formula, space group, case, method, remark, result
Pt7PdGeSi7, Pm, -, r2SCAN, -, density of states within about 0.4 eV of the Fermi level 0.251 states/eV per atom
trigonal TaW2MoN4 (11-20) surface, No. 156, 5.7 Å slab, r2SCAN, doubtful: it includes the strain energy of another functional's geometry, surface energy 2.6 J/m2
orthorhombic SnMgO2, No. 39, "freestanding sheet, 2 ML", HSE06@PBE, -, electron affinity 3.4 eV
hexagonal SrCaMg4, No. 186, -, PBE, -, energy of mixing from CaMg2 and SrMg2 in the P63/mmc structure 1.975 meV/atom
rhombohedral LiNiOS (11-20) surface, No. 160, 9.1 Å slab, PBEsol, -, surface energy 0.8 J/m2
tetragonal Ta3TiC4, No. 123, "vanadium replacing titanium, sublattice concentration 1/4", PET-OMat-S (machine-learned potential), -, substitution energy 1.3 eV
hexagonal CoCu (10-10) surface, No. 194, 4.3 Å slab, SevenNet-0 (machine-learned potential), -, surface energy 1.7 J/m2
monoclinic CaCd2C3N6, No. 12, -, MACE-MPA-0 (machine-learned potential), -, bulk modulus 81 GPa